Computed values

Compound; Theory; Work of separation [J/m^2]; Smallest cross-interface atomic separation [Å]; Contact potential across the interface [eV]
PdCoO2 (01-15) (R-3m) grown on NdSb (100) (Fm-3m); r2SCAN+rVV10; 2.10; 2.31; 0.323